First-principles data

| Crystal | System | Theory | sum of the sphere-projected local magnetic moments on the SiH at 100.53 fs [μ_B] | sum of the sphere-projected local magnetic moments on the SiH at 124.87 fs [μ_B] | sum of the sphere-projected local magnetic moments on the SiH at 150.03 fs [μ_B] |
|---|---|---|---|---|---|
| H-terminated 4H-SiC(0001) with one H bonded to every topmost Si | recoil ejection of SiH from the surface, 13.21 eV center-of-mass recoil of SiH along the outward normal, with its Si atom 1.49 Å below the highest atom and 3 Si-C bonds to the substrate, cell area 0.98 nm², T = 0 K, one trajectory | r²SCAN molecular dynamics | 0.28 | 0.28 | 0.28 |